Simulation summary

Fe–Pd pair (neutral atoms, isolated), lowest electronic state found, relative to the separated-atom limit
functional: scalar-relativistic MP2
remark: not checked against measurements
two-body interaction energy at 0.3 Å separation: 7717.8 eV
two-body interaction energy at 0.35 Å separation: 5185.0 eV
two-body interaction energy at 0.4 Å separation: 3603.9 eV
two-body interaction energy at 0.45 Å separation: 2580.7 eV
two-body interaction energy at 0.5 Å separation: 1899.5 eV
two-body interaction energy at 0.6 Å separation: 1018.5 eV

TaCl₄ adspecies on the Si termination of TaSi₂(10-12)
functional: detailed balance with unit sticking on rev-vdW-DF2
remark: this method missed its lab check on binding energies; some starts fell apart, so it may be short-lived
log₁₀ of the desorption rate coefficient in s⁻¹ at 200 °C: -8.3
log₁₀ of the desorption rate coefficient in s⁻¹ at 300 °C: -3.7
log₁₀ of the desorption rate coefficient in s⁻¹ at 400 °C: -0.5

beta-Si₃N₄, Li_Si, defects of charge -3 at 1×10²⁰ cm⁻³, no scattering by free electrons or holes, mean over crystal directions
functional: HSE06 (partly with r2SCAN force constants) + T-matrix and Boltzmann transport
remark: the same calculation in r2SCAN missed its lab check on dopants that give free carriers; the defect's scattering is probably a little low; this method makes the pure crystal's conductivity far too high
300 K lattice thermal conductivity with phonon MFPs boundary-limited to 20 nm: 17.7 W/(m·K)
300 K lattice thermal conductivity with phonon MFPs boundary-limited to 100 nm: 35.0 W/(m·K)
300 K lattice thermal conductivity with phonon MFPs boundary-limited to 1000 nm: 66.6 W/(m·K)

adsorption system BH₂OC(CH₃)(CHC(CH₃)(O)) on molybdenum (321)
functional: optB88-vdW//rev-vdW-DF2
remark: the same calculation in rev-vdW-DF2 missed its lab check on binding energies
adsorption free energy in the harmonic approximation at 200 °C and 10 Pa: -2.01 eV
adsorption free energy in the harmonic approximation at 300 °C and 10 Pa: -1.70 eV
adsorption free energy in the harmonic approximation at 400 °C and 10 Pa: -1.40 eV

ScAl₃ (Pm-3m, No. 221), helium trapped by the scandium vacancy, He coordination: 12 Al, includes vacancy creation, reference states: gaseous He, pure element for removed Sc
functional: r2SCAN+rVV10 on rescaled r2SCAN geometries
remark: not checked against measurements
energy of solution ΔE_sol (ZPE not included): 3.29 eV
E_sol incl. r2SCAN ZPE: 3.36 eV

a-InGaZnO₄ (cooling rate 3 K/ps), Ga atom (bonded to 5 O; to 4 O without the defect; 2.77 Å from the defect) at interstitial H (charge -1; as a hydroxyl; nearest metals Ga at 2.2 Å, In at 2.5 Å, Zn at 2.6 Å, Ga at 2.7 Å and Ga at 2.8 Å)
functional: r²SCAN
remark: not checked against measurements; a learned potential made the glass; it may ionize in a larger cell; metals trap two of the electrons, and in HSE06 such forms are almost never as stable as charge +1; includes a lasting rearrangement of the glass; without the cell's charged background, about 0.2 eV higher per unit of positive charge; with the core hole its sign may differ
initial-state contribution to the Ga 1s binding energy shift from the average over Ga atoms in the defect-free film: -0.05 eV
ΔEB(Ga 1s, initial state) with respect to the same site in the defect-free cell: 0.16 eV

CF₄ on Si₀.₅Ge₀.₅(100)-(2×1):H, one H on every dimer atom, adsorbed as the whole molecule, 0.82 per square nanometre
functional: rev-vdW-DF2//r2SCAN+rVV10
remark: not checked against measurements; one random arrangement of the alloy
adsorption energy (negative if bound): -0.15 eV

bare (110) face of tungsten, pyrrole adsorbed, 1.13 nm² slab cell, gas phase at 10 Pa
functional: transition-state theory on r2SCAN+rVV10
log10 of the equilibrium fractional coverage of the molecular (non-dissociated) precursor state at 250 °C, ignoring its reactions: 0.0